First-principles data

Crystal  Symmetry  Method  ΔHf [eV atom⁻¹]
MnO6PdY2  P21/c  r2SCAN+U  -2.64